GeSi3C3Sn (Amm2)
functional: BEEF-vdW
E_form: 0.3 eV/atom

Ti4RhPd intermetallic (P4/mmm, No. 123)
functional: HSE06
E_form: -0.6 eV/atom